Compound & Space group & System & Theory & Result \\
\hline
tetragonal La$_3$ZnIn$_2$(110) surface & P4/mmm, no. 123 & 10.6 Å film & PBEsol & surface energy σ 0.8 J/m2 \\
MgTiCu4In2 & P4/mmm & Hf substituting for Ti, 1 in 4 & AM05 & density of states within about 0.4 eV of the Fermi energy 0.341 states/eV per atom \\